compound	case	functional	remark	Ga 2p3/2 core ionization energy (relative to the vacuum level of the surface with no adsorbate, calibrated using one experimental peak) [eV]
pristine (010) facet of β-phase Ga2O3	surface Ga atom (bonded to 5 O; 1.6 Å below the adsorbate-free surface's top heavy atom) beside reacted SiH(NMe2)3 (split into C4H12N2Si (on Ga and O), H (on Ga) and C2H6N (on Ga)), coverage 0.73 per nm²	PBEsol ΔSCF on r²SCAN+rVV10 geometries	its lab check passed, but had no case like this; the surface is metastable, as it has a lower form; its calibration, in a metal, may not carry over; other products may be lower	1122.86
amorphous InGaZnO4 surface with OH at an areal density of 6.9 nm⁻²	surface Ga atom (bonded to 4 O, and to N of the adsorbate; 0.9 Å below the adsorbate-free surface's top heavy atom) beside the adsorbed product of the step O-W(NtBu)2(NMe2)* + H2O → O-W(NtBu)2(OH)* + HNMe2 (earlier: W(NtBu)2(NMe2)2 binds at O-H and loses NMe2 as HNMe2), coverage 0.86 per nm²	r²SCAN ΔSCF on r²SCAN+rVV10 geometries	its lab check passed, but had no case like this; one small patch, and a learned potential made the glass; the surface is metastable, as it has a lower form; its calibration, in a metal, may not carry over; the product may have lower forms	1121.78